ordered Ge₁.₅Si₅.₅C in Cm by DFT (PBEsol) → formation enthalpy 0.22 eV per atom